Simulation summary

a-SiO2 functionalized with OH at 4.1 groups/nm², C atom (in C5H13O2Si; bonded to 3 H and C) of the adsorbed product of the step O-H* + Si(nPr)(OMe)3 → O-Si(nPr)(OMe)2* + MeOH, surface coverage 0.69 nm⁻² by r2SCAN+rVV10 (remark: one small patch, and a learned potential made the glass; the surface is metastable, as it has a lower form; the product may have lower forms) → bond length C-H 1.09 Å, bond length C-C 1.52 Å, height above the adsorbate-free surface's top heavy atom 3.7 Å